Calculated properties

Within RPBE, Ag3Sn [Pmmn] (D0a structure, axes b < c < a, in tension along [001], other stresses relaxed) is found to have a true tensile stress at 1% strain of 0.51 GPa, a true tensile stress at 2.5% strain of 1.19 GPa, a true tensile stress at 5% strain of 2.06 GPa, a true tensile stress at 7.5% strain of 2.45 GPa, a true tensile stress at 10% strain of 2.99 GPa and a true tensile stress at 12.5% strain of 3.46 GPa. Within ωB97M-V/SMD//B3LYP-D4, the second intermediate in the aqueous cleavage of the Si-H bond of Si(OSiH3)2(SiH3)-H (a cluster model of silicon's native oxide) by OH⁻ with N(CH3)4⁺ (3 further explicit waters, etchant at 1 mol/L, its parts already together, associative path; at this point: with the bond broken and a new group on the center) is found to have an intrinsic atomic orbital (IAO) charge on the Si center of 1.53 e and a q_IAO(leaving H) of -0.50 e. Within DD-PBE0 on HSE06 geometries, an indium–indium defect pair (InHf–InHf) in m-HfO2 (charge -1, spin 1/2, about C1 symmetry, nucleus: Hf with 7 O at 2.04 to 2.22 Å, 2.12 Å from the atom with the most spin) (remark: this charge is never the stable one) is found to have a site spin magnetisation (Voronoi-cell integration) of -0.013 electrons. Within HSE06-D3(BJ)//r2SCAN+rVV10, the etch step *AsH2 + *AsH → *As + AsH3(g) (AsH3 forming from AsH2 and a neighbouring AsH; once the site has reacted with 3 HF) on uncovered GaAs (110) crystal face (1.35 nm² cell) (remark: not checked against measurements; other bonds change too; the initial surface may have a lower form; the reference surface relaxed to a lower form) is found to have a reaction energy (to the separated products, at the best site found) of 1.29 eV. an O vacancy near the interface of SiO2 on Si3N4 (model 2) (4.2 Å into the amorphous SiO2 from interface 1, at a site bonded to 2 Si, Fermi level at the VBM of amorphous Si3N4, against O2 molecules) was studied in r2SCAN meta-GGA (remark: one site in one model; not checked against measurements), where its formation energy of the defect with charge q = +2 equals 7.82 eV, its formation energy of the defect with charge q = +1 equals 8.33 eV and its formation energy of the defect with charge q = 0 equals 5.55 eV. A metal with a share of the trapped electrons at interstitial H (charge -1; with two electrons trapped on metals) in amorphous In-Ga-Zn oxide (In:Ga:Zn = 1:4:1) was studied in r2SCAN ΔSCF (remark: not checked against measurements; a learned potential made the glass; without the cell's charged background, about 0.2 eV higher per unit of positive charge; some sites may ionize in a larger cell; most sites include a lasting rearrangement of the glass; most sites are probably less stable than at charge +1), where its mean Ga 2p core-level binding-energy shift over 17 Ga sites (relative to the Ga mean in the defect-free film) equals -0.53 eV, its lowest Ga 2p binding energy shift among 17 Ga sites with respect to the Ga average in the defect-free film equals -1.13 eV and its Ga 2p chemical shift with respect to the average Ga 2p binding energy in the defect-free film, highest of 17 sites where that atom is gallium equals 0.06 eV. an adlayer of atomic Ni on Ni/Si-terminated NiSi(010) (axes b < a < c) (1.16 nm² cell) was studied in rev-vdW-DF2 (remark: the surface itself rearranges), where its φ (coverage 3.5 nm⁻²) equals 5.06 eV, its adsorbate Bader charge, averaged over the adlayer, at 3.5 adsorbates/nm² equals -0.30 e, its φ (coverage 6.9 nm⁻²) equals 4.93 eV and its adsorbate Bader charge, averaged over the adlayer, at 6.9 adsorbates/nm² equals -0.25 e. Within DD-r2SCAN, a hydrogen–carbon defect pair (H_i–C_O) in hafnium zirconium oxide HfZrO4 [Pc] (on the O site with 2 Hf + 2 Zr neighbours at a mean 2.19 Å, net spin 1 μB at charge -2 and 0 μB at charge -3, in a metastable form at charge -2) (remark: one charge is never the lowest (negative U); such values missed their lab check) is found to have a PL band width W(0 K) for electron capture by the -2 state of 0.51 eV. An O atom (neighbours Zn at 2.01 Å (which has 5 O), In at 2.15 Å (6 O), In at 2.22 Å (4 O), In at 2.28 Å (6 O); 3.53 Å from the defect) at an O vacancy holding one H (charge 0; as H on metal; the missing O was bonded to 1 In, 1 Ga and 1 Zn; nearest metals Ga at 1.9 Å, Zn at 2.0 Å, In at 2.1 Å, In at 3.2 Å and In at 3.2 Å) in a-In–Ga–Zn–O with cation ratio In:Ga:Zn = 2:3:1 was studied in r2SCAN meta-GGA (remark: not checked against measurements; a learned potential made the glass; it may ionize in a larger cell; this form is never the stable one in HSE06), where its one-third of the trace of the ¹⁷O hyperfine tensor equals -107 MHz, its oxygen-17 principal hyperfine parameter A of smallest magnitude equals -97.0 MHz, its principal ¹⁷O HFCC (middle in magnitude) equals -97.0 MHz and its largest-magnitude principal value of the ¹⁷O hyperfine tensor equals -128 MHz. A C atom (bonded to 3 H and C) of intact adsorbed EtSH on In0.5Ga0.5As(110) (clean surface) (coverage 0.69 per nm²) was studied in PBEsol ΔSCF on r2SCAN+rVV10 geometries (remark: its lab check passed, but had no case like this; the alloy is an ordered stand-in), where its C 1s binding energy (referenced to the vacuum level of the adsorbate-free surface, calibrated to one measured line) equals 290.15 eV. an N vacancy near the interface of Al2SiO5 on GaN(0001) (6.2 Å into the GaN from interface 2, the N face, (000-1), of GaN against Al2SiO5, at a site bonded to 4 Ga) was studied in r2SCAN meta-GGA (remark: one site in one model; one charge is only metastable; the same calculation in HSE06 missed its lab check), where its +3/+2 CTL relative to the GaN VBM equals -0.09 eV, its +3/+1 CTL relative to the GaN VBM equals -0.13 eV, its +2/+1 CTL relative to the GaN VBM equals -0.16 eV and its 0/-1 CTL relative to the GaN VBM equals 2.49 eV. GaN in the flat-layer P6_3/mmc-type hexagonal structure (planarity imposed), with Zn on 16.7% and Hf on 16.7% of cation sites (clamped to the wurtzite phase's (0001) plane at -2% biaxial strain, one quasi-random Ga32Zn8Hf8N48 cell) was studied in DFT (PBEsol) (remark: not checked against measurements), where its cell parameter a equals 3.195 Å and its cell parameter c equals 5.285 Å. A zinc–silicon defect pair (ZnGa–SiGa) in wurtzite GaN (charge 0, C1 symmetry, local vibrational mode: the 2nd highest of 8, mainly a stretch of N-Si) was studied in r2SCAN meta-GGA (remark: may lie within the host's longitudinal optical band), where its harmonic vibrational frequency shift on substituting ³⁰Si for the defect's ²⁸Si equals -5.7 1/cm and its change in harmonic vibrational frequency upon ¹⁵N labeling of one ¹⁴N located 1.79 Å from the Si of the defect equals -13.9 1/cm. An O atom (of a hydroxyl; neighbours Zn at 1.97 Å (which has 4 O), Zn at 2.08 Å (5 O), Zn at 2.21 Å (5 O); H at 0.976 Å; 0.98 Å from the defect) at interstitial H (charge +1; as a hydroxyl; nearest metals Zn at 2.4 Å, Zn at 2.5 Å, Zn at 2.5 Å, Zn at 2.7 Å and In at 3.2 Å) in a-In–Ga–Zn–O with cation ratio In:Ga:Zn = 1:1:4 was studied in r2SCAN ΔSCF (remark: a learned potential made the glass; without the cell's charged background, about 0.2 eV higher per unit of positive charge), where its O 1s chemical shift in binding energy, referenced to the average of all O sites in the defect-free film equals 1.69 eV. An ordered alloy with Mn substituting for 1 of 16 Ru atoms in Ru [P6_3/mmc] (neutral Ru15Mn cell of symmetry P-6m2, in tension along [0001], other stresses relaxed) was studied in r2SCAN meta-GGA, where its elastic strain energy per atom under a tensile strain of 11.2% equals 207.8 meV per atom, its elastic strain energy per atom under a tensile strain of 12.5% equals 245.8 meV per atom, its elastic strain energy per atom under a tensile strain of 15% equals 314.7 meV per atom and its elastic strain energy per atom under a tensile strain of 17.5% equals 380.9 meV per atom. Within HISS, a N_3≡Sb configuration, Sb substituting for the dangling-bond Si, near the interface of Si3N4 on the polar GaN faces (5.1 Å into the amorphous Si3N4 from interface 2, the N face, (000-1), of GaN against Si3N4) (remark: one site in one model; not checked against measurements) is found to have a passivation reaction energy (negative if exothermic) exchanging atoms with rhombohedral Sb and Si (Fermi level at mid-gap of GaN) of 1.69 eV. A nickel-for-silicon substitution (NiSi) in ZrSiO4 [I4_1/amd] (with the pure elements as reservoirs) was studied in HSE06 hybrid DFT (remark: a hybrid suits this metal reservoir poorly; not checked against measurements), where its E_form at the VBM (q = -3) equals 19.68 eV. An O atom (bonded to 1 In and 3 Zn; 3.81 Å from the defect) at interstitial H (charge -1; as a hydroxyl; nearest metals Zn at 2.3 Å, Zn at 2.6 Å, In at 2.7 Å, In at 2.9 Å and In at 2.9 Å) in a-In–Ga–Zn–O with cation ratio In:Ga:Zn = 5:1:6 was studied in HSE06 on r2SCAN geometries (remark: such values missed their lab check; a learned potential made the glass; it may ionize in a larger cell; metals trap two of the electrons, and in HSE06 such forms are almost never as stable as charge +1; includes a lasting rearrangement of the glass), where its ¹⁷O quadrupolar coupling constant C_Q equals -2.91 MHz. Within detailed balance with unit sticking on optB88-vdW//rev-vdW-DF2, cyclo[CH2CH2CH2CHCH] adsorbate on the Al-terminated (10-11) surface of Ni2Al3 (remark: the same calculation in rev-vdW-DF2 missed its lab check on binding energies) is found to have a log10 of the thermal desorption rate constant k_des in s⁻¹ at 200 °C of -0.2, a log10 of the thermal desorption rate constant k_des in s⁻¹ at 300 °C of 2.9 and a log10 of the thermal desorption rate constant k_des in s⁻¹ at 400 °C of 5.1. Within HSE06 hybrid DFT, a molybdenum-for-zinc substitution (MoZn) in wurtzite ZnO (charge +3, spin 1/2, about Cs symmetry, nucleus: O with 1 Mo at 1.96 Å and 3 Zn at 2.09 to 2.13 Å, 1.96 Å from the atom with the most spin) is found to have an oxygen-17 hyperfine interaction tensor eigenvalue closest to zero of 7.01 MHz, a ¹⁷O A-tensor eigenvalue of intermediate magnitude of 9.21 MHz, a largest-magnitude principal value of the ¹⁷O hyperfine tensor of -22.6 MHz and a core spin-polarisation contribution to A_iso(¹⁷O) of 6.01 MHz. Within r2SCAN+rVV10, the reaction 1/2 O2(g) → O(surface) on O adsorbed on clean Ag(111), coverage 13.9 nm⁻² (0.86 nm² cell) (remark: this method missed its lab check; a rebuilt layer, which a real surface needn't reach) is found to have an average reaction energy from zero to this coverage of -0.55 eV and a mean energy change of the reaction on going from 10.4 nm⁻² to this coverage of -0.52 eV. the reaction Rh(acac)3(g) + 3/2 chd(g) → Rh(s) + 3 Hacac(g) + 3/2 C6H6(g) (Hacac: acetylacetone (enol), acac: acetylacetonate, chd: 1,3-cyclohexadiene) was studied in r2SCAN+rVV10//rev-vdW-DF2 (remark: this method missed its lab check, putting depositions too far uphill), where its reaction energy (electronic) equals -0.76 eV, its ΔG_rxn (200 °C, each gas at 1 bar) equals -2.59 eV, its ΔG_rxn (300 °C, each gas at 1 bar) equals -2.93 eV and its ΔG_rxn (400 °C, each gas at 1 bar) equals -3.26 eV. Within r2SCAN meta-GGA, a Ga vacancy near the interface of SiO2 on the polar faces of Al0.25Ga0.75N (5.8 Å into the Al0.25Ga0.75N from interface 1, the metal face, (0001), of Al0.25Ga0.75N against SiO2, at a site bonded to 4 N) (remark: one site in one model; the defect moves or rebonds away from this site; not converged with the cell's size; a broken-symmetry spin state; the same calculation in HSE06 missed its lab check) is found to have a +2/0 CTL relative to the Al0.25Ga0.75N VBM of 0.27 eV. bare TiN(100) following iodine adsorption, 5.6 × 10¹⁴ cm⁻² I added (0.71 nm² cell) was studied in r2SCAN+rVV10, where its avg. Bader partial charge, added I on 1 Ti equals -0.45 e and its d(I-Ti), mean for added I bonded to 1 Ti equals 2.641 Å. A C atom (in a molecule with no bond to the surface; bonded to 3 H and C; C-C 1.51 Å; one of 3 alike) of intact adsorbed Zr(NEtMe)4 on α-cristobalite SiO2(101) with 4.9 Q³ silanols/nm² (coverage 0.61 per nm²) was studied in HSE06 ΔSCF on r2SCAN+rVV10 geometries (remark: its lab check passed, but had no case like this; at best metastable, as a reacted form is lower), where its C 1s binding energy (referenced to the vacuum level of the adsorbate-free surface, calibrated to one measured line) equals 289.92 eV. An O atom (bonded to 3 In and 1 Zn; 2.58 Å from the defect) at an O vacancy with one H 2.1 Å away (charge -1; as H on metal; the missing O was bonded to 3 In and 1 Zn; the metals nearest to the vacant site are In at 1.6 Å, In at 1.8 Å, Zn at 2.4 Å, In at 2.8 Å and In at 3.5 Å) in amorphous In-Ga-Zn oxide (In:Ga:Zn = 10:1:1) was studied in r2SCAN meta-GGA (remark: such values missed their lab check; a learned potential made the glass; it may ionize in a larger cell; metals trap two of the electrons, and in HSE06 such forms are almost never as stable as charge +1), where its ¹⁷O quadrupolar coupling constant C_Q equals -2.78 MHz and its EFG asymmetry parameter η equals 0.81. an O vacancy defect near the polar-face SiO2/4H-SiC interface, model no. 4 (3.3 Å into the amorphous SiO2 from interface 1, the Si face, (0001), of 4H-SiC against SiO2, total charge 0, reaction: Si-Si + a free H atom → Si• + H-Si, or a bridge of H) was studied in RPBE (remark: one path at one site in one model; may include a change elsewhere in the stack; not checked against measurements), where its reaction energy (negative = exothermic) equals -1.70 eV. a single In adatom at a close-packed step on vicinal W(110) was studied in transition-state theory on RPBE with r2SCAN+rVV10's prefactor (remark: the same calculation in r2SCAN+rVV10 missed its lab check on barriers), where its k_terrace per path for hopping (T = 25 °C) equals 3.8e+09 s⁻¹, its k_terrace per path for hopping (T = 100 °C) equals 1.4e+10 s⁻¹ and its k_terrace per path for hopping (T = 250 °C) equals 6e+10 s⁻¹. A vacancy–calcium defect pair (VN–CaAl) in wurtzite AlN [P6_3mc] (charge -1, spin 1/2, about C1 symmetry, nucleus: N with 4 Al at 1.91 to 1.92 Å and 1 Ca at 2.95 Å, 1.92 Å from the atom with the most spin) was studied in PBEsol on HSE06 geometries, where its a_iso(¹⁴N) equals 22.6 MHz, its ¹⁴N anisotropic hyperfine constant b (A∥ = a + 2b) equals 1.91 MHz, its e²Qq/h (¹⁴N) equals 0.17 MHz and its site spin magnetisation (Voronoi-cell integration) equals 0.047 electrons. the reaction Si2H6* → 2 SiH3* on Ru/Si-terminated CsCl-type RuSi(110) precovered with 14.4 Si per nm² (0.97 nm² cell) was studied in rev-vdW-DF2 (remark: not checked against measurements; the surface itself rearranges), where its ΔE_rxn (species adsorbed separately) equals -0.62 eV. the process CHF2CF2CHF2(g) + e⁻ → CHF2CF2CF2(g) + H⁺(g) + 2e⁻ (parent molecule: 1,1,2,2,3,3-hexafluoropropane) was studied in CCSD(T)//ωB97X-D3(BJ), where its thermochemical threshold at 0 K equals 17.99 eV. Within r2SCAN molecular dynamics, one impact of a neutral 50 eV Ar atom on non-crystalline Al2O3 with F, in reconstructed form (incident along the normal, aimed at a point 0.1 Å from the highest atom, which is F, on a line that passes 0.07 Å from F 1.3 Å above the top and 0.98 Å from Al at the top, slab at 0 K, depths below the host's highest atom, negative above it) (remark: one trajectory, not a mean; a learned potential made the glass) is found to have a nearest-neighbor distance of the projectile at t = 38.6 fs of 2.80 Å, a nearest-neighbor distance of the projectile at t = 56.5 fs of 2.33 Å, a nearest-neighbor distance of the projectile at t = 107.3 fs of 2.57 Å, a nearest-neighbor distance of the projectile at t = 198 fs of 2.58 Å, a nearest-neighbor distance of the projectile at t = 278.7 fs of 3.36 Å and a nearest-neighbor distance of the projectile at t = 332.7 fs of 3.97 Å.